Calculations on rhombohedral SrCa3Ag6Ge2 (space group R3m, no. 160) with hybrid DFT (HSE06) yield a volume of 23.3 Å³ per atom.